Computed values

Calculations on O vacancy close to the Ge(110)/GeO2 interface (3.3 Å deep in the a-GeO2 layer measured from interface 1, bonded to 2 Ge) with TASK (remark: one site in one model; shallow levels aren't counted) yield a stable charge across the gap of Ge of 0.00 e.